Simulation summary

* rhombohedral Rb₄AgH₅ [R3̄m]: evGW@r2SCAN calculated smallest direct gap 3.701 eV
* tetragonal ordered Sc₀.₂₅Ga₀.₅Al₀.₂₅N [I4̄]: HSE calculated smallest direct gap 4.395 eV, directionally averaged hole effective mass (harmonic mean) 2.611 m_0